First-principles data

a calculation of masses (PBEsol's bands fitted to HSE06's, with spin-orbit coupling) run on SSeW in P-3m1, No. 164 finished: assured density-of-states mass of the electrons in HSE06 = 1.74 mₑ
a calculation of masses (PBEsol's bands fitted to HSE06's, without spin-orbit coupling) run on Mg2Sb2Sr in P-3m1, No. 164 finished: assured density-of-states mass of the electrons in HSE06 = 1.06 mₑ, limited density-of-states mass of the electrons in HSE06 = 1.06 mₑ